Calculated properties

face-centered cubic Au
functional: r2SCAN
energy of formation: 0.0 eV/atom

Fe7AlN2 (No. 225)
functional: r2SCAN
energy of formation: -0.1 eV/atom

Lu2RuO5 (No. 194)
functional: r2SCAN
energy of formation: -2.7 eV/atom

FeGaO3 (No. 194)
functional: r2SCAN+U
energy of formation: -1.8 eV/atom

Mo2CoNiPt3 (P21/m)
functional: r2SCAN
energy of formation: -0.2 eV/atom

Ba2V5Sb5 (No. 87)
functional: r2SCAN
energy of formation: -0.4 eV/atom

Mn5SiO12 (Cmmm)
functional: r2SCAN+U
energy of formation: -2.0 eV/atom

Fe2Co2B (Pmmn)
functional: r2SCAN
energy of formation: -0.2 eV/atom

Co3Pt (No. 123)
functional: r2SCAN
energy of formation: 0.0 eV/atom

Ir2Si3 (P63/mmc)
functional: r2SCAN
energy of formation: -0.6 eV/atom

Mn17Co10SnSi8 (No. 139)
functional: r2SCAN
energy of formation: -0.3 eV/atom

Co5Ni (No. 189)
functional: r2SCAN
energy of formation: 0.0 eV/atom